Simulation summary

- β-Si3N4(0001) surface terminated with 6.0 OH nm⁻² and 6.0 NH nm⁻², inhibitor layer of butanal (bound by butanal + H* → C4H9O*), 1.50 nm² cell: ωB97M-V//r²SCAN+rVV10 (remark: r2SCAN+rVV10 missed its lab check on layers' densities and losses; the slab has a lower form; this layer may not form) reaction energy per molecule for raising the grafting density from 0 to 0.7 nm⁻² -0.93 eV, reaction energy per molecule for raising the grafting density from 0.7 to 1.3 nm⁻² -0.95 eV, reaction energy per molecule for raising the grafting density from 1.3 to 2 nm⁻² -0.98 eV, reaction energy per molecule for raising the grafting density from 2 to 2.7 nm⁻² -0.78 eV, reaction energy per molecule for raising the grafting density from 2.7 to 3.3 nm⁻² -0.67 eV, reaction energy per molecule for raising the grafting density from 3.3 to 4 nm⁻² -0.64 eV
- monoclinic P21/c ZrO2 doped with 6.25% Ce on the cation sites, clamped to the polar phase's (001) plane at +2% biaxial strain, in its own lowest orientation, one quasi-random Zr30Ce2O64 cell: r²SCAN+rVV10 average Bader charge of Ce 2.41 e, average Bader charge of Zr 2.68 e, average Bader charge of O -1.33 e
- gallium zinc oxide (amorphous, 5 Ga per 1 Zn), Ga atom (bonded to 3 O and 1 H; to 4 O without the defect; 1.67 Å from the defect) at an O vacancy holding one H (charge +1; as H on metal; the missing O was bonded to 3 Ga; nearest metals Ga at 1.7 Å, Ga at 1.8 Å, Ga at 2.2 Å, Ga at 3.5 Å and Ga at 3.5 Å): LAK on r²SCAN geometries (remark: such values missed their lab check; a learned potential made the glass) ⁷¹Ga quadrupole coupling constant (C_Q) 27.0 MHz
- CCHCHC adsorbed on Ru(0001): rev-vdW-DF2 nearest surface Ru distance from adsorbate C 2.01 Å, longest C-C bond length in the adsorbate 1.47 Å, adsorbate C–H bond length 1.09 Å
- pristine Co(0001), surface Co atom (bonded to 9 Co, and to Cl of the adsorbate; 0.1 Å above the adsorbate-free surface's top heavy atom; one of 3 alike) beside reacted SiMe3Cl (split into C2H6Si (on Co), CH3 (on Co) and Cl (on Co)), coverage 1.19 per nm²: RPBE ΔSCF on r²SCAN+rVV10 geometries (remark: its lab check passed, but had no case like this; its calibration, in a metal, may not carry over; other products may be lower; about the mean of a spin-split line) Co 2p3/2 XPS peak position on a Fermi-referenced binding-energy scale calibrated with one measured line 778.11 eV
- isolated neutral C–Y diatomic system, lowest electronic state found, head-on collision, by centre-of-mass energy: scalar-relativistic LDA (remark: not checked against measurements) distance of closest approach at 1000 eV 0.3945 Å, distance of closest approach at 3000 eV 0.2482 Å
- hydroxylated monoclinic ZrO2(-111), with 4.5 bridging OH per nm², C atom (in C4H10O3P; bonded to 2 H and 2 C; one of 2 alike) of reacted BuPO3H2 (split into C4H10O3P (on Zr) and H (on O)), coverage 0.75 per nm²: r²SCAN ΔSCF on r²SCAN+rVV10 geometries (remark: its lab check passed, but had no case like this; other products may be lower) C 1s core ionization energy (relative to the vacuum level of the surface with no adsorbate, calibrated using one experimental peak) 289.93 eV
- gas-phase dissociative electron attachment e⁻ + Mo(OEt) → Mo + OEt⁻: CCSD(T)//ωB97X-D3(BJ) (remark: not checked against measurements) minimum energy thermochemically required for the reaction at 0 K 1.41 eV
- F at the asymmetric 31° grain boundary (-5 -3 4)/(-3 2 1) in θ-CuAl2, lowest arrangement found, 3.63 solute atoms per nm²: r²SCAN (remark: the solute changed the boundary's structure; may depend on the cell's size) minimum F-Al distance 1.76 Å, mean Voronoi cell volume of solute F 14.8 Å³
- bcc molybdenum, Zn substitutional: r²SCAN (remark: the same calculation in PBEsol missed its lab check) relaxation volume -1.8 Å³, biaxial strain coefficient of the formation energy, (110) plane, tensile strain positive 34 meV/%, ∂E_form/∂ε for [100] uniaxial loading with free lateral relaxation, tensile strain positive 16 meV/%
- coincidence interface of Al-terminated θ-CuAl2(001) with two sheets of graphene, matched at 3:20 surface cells, rotated by 15°, graphene strained by 3.5% and -0.4%: r²SCAN+rVV10 (remark: not checked against measurements; an idealized interface; the partner is strained, as a thick film wouldn't be; a lower structure may exist) work of cleavage in CuAl2, interfacial layer retained at the interface 2.40 J/m^2
- gas-phase EI fragmentation GaH2Cl + e⁻ → [GaH2]⁺ + Cl + 2e⁻: ωB97M-V//ωB97X-D3(BJ) (remark: not checked against measurements) minimum energy thermochemically required for the reaction at 0 K 11.52 eV
- α-aluminum oxide, C replacing O, charge 0, C2 symmetry, atom: the defect's C, with 4 Al as neighbours: r²SCAN on-site force constant along the stiffest axis (all other atoms fixed) 30.1 eV/Å², on-site IFC (intermediate axis, other atoms fixed) 16.3 eV/Å², on-site force constant along the softest direction (all other atoms fixed) 6.99 eV/Å²
- gas-phase H2O⁺ formation via e⁻ + Pt(CO)2(OH2) → Pt(CO)2 + H2O⁺ + 2e⁻: ωB97M-V//ωB97X-D3(BJ) (remark: not checked against measurements) minimum energy thermochemically required for the reaction at 0 K 12.57 eV
- V_O near the Al2O3/Al0.25Ga0.75N(0001) interface, 3.9 Å into the amorphous Al2O3 from interface 2, the N face, (000-1), of Al0.25Ga0.75N against Al2O3, at a site bonded to 4 Al: r²SCAN (remark: one site in one model; a metastable level in HSE06; the glass itself may hold the carrier; the same calculation in HSE06 missed its lab check) (+1/0) charge transition level above the VBM of Al0.25Ga0.75N 2.75 eV
- aqueous oxidation of the Ge-Ge bond of GeH2(GeH3)-GeH3 (a cluster model of germanium) by H2O2 with F⁻, 3 further explicit waters, etchant at 1 mol/L, its parts already together, one-step oxidation: ωB97M-V/SMD//B3LYP-D4 (remark: this method missed its lab check; probably too high, as this functional overestimates saddles with a long O-O bond) electronic energy of the transition state relative to the separated reactants (2 Ge-O bonds form, Ge-Ge breaks, O-O breaks and 2 H transfers) 128.0 kJ/mol
- gas-phase reaction SnEtCl3 → SnHCl3 + C2H4: transition-state theory on r²SCAN-D4//PBE0-D3(BJ) (remark: not checked against measurements) common logarithm of the unimolecular rate coefficient in the high-pressure limit (s⁻¹), 200 °C -20.6, common logarithm of the unimolecular rate coefficient in the high-pressure limit (s⁻¹), 300 °C -14.7, common logarithm of the unimolecular rate coefficient in the high-pressure limit (s⁻¹), 400 °C -10.6
- indium zinc oxide (amorphous, 1 In per 1 Zn), H atom (neighbours Zn at 1.72 Å (which has 4 O), Zn at 1.87 Å (4 O); nearest O at 2.23 and 2.31 Å) with the most spin in its sphere at interstitial H (charge 0; as H on metal; nearest metals Zn at 1.7 Å, Zn at 1.9 Å, Zn at 2.5 Å, Zn at 3.1 Å and Zn at 3.1 Å): HSE06 on r²SCAN geometries (remark: a learned potential made the glass; the structure isn't a minimum in HSE06; this form is never the stable one in HSE06) isotropic hyperfine constant A_iso of ¹H 901 MHz, principal ¹H hyperfine coupling constant of least magnitude 899 MHz, ¹H hyperfine interaction along the principal axis of second-strongest coupling 901 MHz, ¹H hyperfine coupling tensor principal component (largest in magnitude) 903 MHz
- Ta on the Zr sublattice at the 180° domain boundary on (010) in polar orthorhombic ZrO2 (Pca2_1, No. 29), with the tetragonal pattern reversed and the polar layers in register, which is locally Pbca, charge +1, defect at (0, 0, 0) of the non-polar parent's cell, one defect per 54 Å² of wall, wall moving with oxygen crossing the cation plane: PBEsol on r²SCAN+rVV10 geometries (remark: not checked against measurements; uncorrected for its images' field, which can attract the wall) energy barrier for the DW to step through the point defect, easy direction of motion 0.779 eV, activation energy of the single wall step that crosses the defect, taken in the harder direction 0.790 eV, overall barrier to wall passage through the defect, lower-barrier direction 0.815 eV, E_a for domain-wall motion past the defect (overall, hard direction) 0.815 eV
- gas-phase reaction MoF4 → MoF3 + F: a collision-limit estimate on CCSD(T)//PBE0-D3(BJ) (remark: not checked against measurements) common logarithm of an upper bound on the high-pressure-limit rate constant in s⁻¹ at 200 °C -30.2, common logarithm of an upper bound on the high-pressure-limit rate constant in s⁻¹ at 300 °C -22.0, common logarithm of an upper bound on the high-pressure-limit rate constant in s⁻¹ at 400 °C -16.2
- InAs:S (F-43m, N_S = 5.6×10²⁰ cm⁻³, 3.12% of As sites), periodic array of neutral dopants, at the undoped r2SCAN+rVV10 lattice, no spin-orbit coupling: HSE06 on r²SCAN geometries (remark: not checked against measurements) E_F − E_C (rigid-band approximation, undoped host at the same electron concentration) 1.359 eV, rigid-band DOS at E_F of the host at the same n-type carrier concentration 3e+21 per eV per cm³
- α-In2Se3 bilayer whose upper layer (4-fold side down) shifts laterally from BcCaB to CaAbC over an AcBbA lower layer (4-fold side up), at +1% biaxial strain, sites lettered from the bottom, anions in capitals: optB86b-vdW (remark: not checked against measurements; a layer's own planes slip at some shifts, so it may keep its form only by symmetry; sensitive to the choice of valence shells) binding energy per area between adjacent layers 18.76 meV Å⁻², peak shear stress between the layers 325 MPa
- hydroxylated monoclinic HfO2(-111), with 2.3 terminal OH and 2.3 bridging OH per nm², C atom (bonded to 3 H and C) of intact adsorbed EtOH, coverage 0.76 per nm²: r²SCAN+rVV10 d_C-H 1.09 Å, d(C–C) 1.51 Å, perpendicular height above the outermost heavy atom of the adsorbate-free substrate 2.7 Å
- product complex of the gas-phase reaction CH3CH2OH + Si(OH)3(Si(OH)3) → SiH(OH)3 + Si(OH)3(OCH2CH3), singlet; second reactant: a molecular model of an oxygen vacancy, which is an Si-Si bond; surface modeled: silica: ωB97X-D3(BJ) entropy difference ΔS vs. free reactants (298 K, 1 bar) -182.3 J/(mol K), Hirshfeld fragment charge (first reactant) -0.18 e
- Cl substituting for Ni at the Σ3 (111)[1-10] symmetric tilt grain boundary in fluorite NiSi2, substituting for Ni 0.4 Å from the boundary plane, one solute atom per 0.88 nm²: r²SCAN (remark: not checked against measurements; the solute relaxes over 1 Å off that site) energy of the segregated solute minus that of the solute on a substitutional site in bulk NiSi2 -2.88 eV
- tetragonal Hf0.5Zr0.5O2 (P42/nmc) with cation sites 3.12% occupied by Ge and O sites 3.12% vacant, uncompensated, stress-free, one quasi-random Zr16Hf15GeO62 cell: HSE06 (remark: the same calculation in r2SCAN+rVV10 missed its lab check; the tetragonal cell is distorted, and is tetragonal only on average; linear only in small fields; functionals disagree widely) average low-frequency dielectric constant at constant strain 42.3, minimum principal static dielectric constant (clamped, constant strain) 19.7, middle principal static relative permittivity at fixed strain 45.1, maximum principal value of the clamped static dielectric tensor (constant strain) 62.2
- aqueous Ge-H scission on germanium (GeH(GeH3)2-H cluster) with F⁻ as the etching species, 4 further explicit waters, etchant at 1 mol/L, direct path with no adduct: ωB97M-V/C-PCM//B3LYP-D4 (remark: this method missed its lab check; the change with temperature is unreliable; ωB97M-V's barriers for Ge and SiGe are far above those from measured etch rates) log10 of the reaction rate per bond in 1/s from the Eyring equation at 80 °C with 1 M etchant -13.7
- amorphous InGaZnO4 cooled from the melt at 3 K/ps, O atom (bonded to 1 In and 3 Zn; 2.95 Å from the defect) at an O vacancy holding two H (charge +2; as one H on metal and a hydroxyl; the missing O was bonded to 1 In, 1 Ga and 1 Zn; nearest metals In at 2.0 Å, Ga at 2.0 Å, Zn at 2.5 Å, Zn at 2.9 Å and Ga at 2.9 Å): r²SCAN (remark: such values missed their lab check; a learned potential made the glass) nuclear quadrupole coupling constant C_Q of ¹⁷O -2.98 MHz, EFG asymmetry parameter η 0.73
- Mo(CO)3(PF3) → Mo(CO)2(PF3) + CO (gas phase): B2GP-PLYP-D3(BJ)//ωB97X-D3(BJ) (remark: not checked against measurements) ΔE_diss(0 K) 1.64 eV
- gas-phase reaction SiCl3(CH2CH2CH3) + Si(NH2)4 → SiCl2(NH2)(CH2CH2CH3) + SiCl(NH2)3, second reactant: a molecular model of an amino group; surface modeled: silicon nitride: ωB97X-D3(BJ) activation entropy at 298 K and 1 bar relative to the separated reactants on the singlet surface -188.6 J/(mol K), ZPE correction to the singlet barrier height measured from the isolated reactants 9.9 kJ/mol
- amorphous In-Ga oxide (In:Ga = 1:1), In atom (neighbours O at 2.05, 2.07, 2.08, 2.21 and 2.23 Å; nearest metal In at 2.94 Å; 4.87 Å from the defect) at an O vacancy holding two H (charge +1; as H2; the missing O was bonded to 1 In and 2 Ga; nearest metals Ga at 1.8 Å, In at 2.1 Å, Ga at 3.0 Å, Ga at 3.0 Å and Ga at 3.2 Å): r²SCAN (remark: a learned potential made the glass; it may ionize in a larger cell; this form is never the stable one in HSE06) s-channel spin population in the atom's projector augmented-wave sphere 0.006 electrons, atomic p spin population (PAW sphere) 0.002 electrons, on-site d spin population (PAW sphere) 0.001 electrons
- gaseous SiCl2(OH), name: dichloro(hydroxo)silicon: binary-encounter-Bethe (BEB) theory on Hartree-Fock orbitals with an ωB97M-V threshold (remark: not checked against measurements) peak electron-impact total ionization cross section (TICS) 10.3 Å², incident electron energy at maximum ionization cross section 74 eV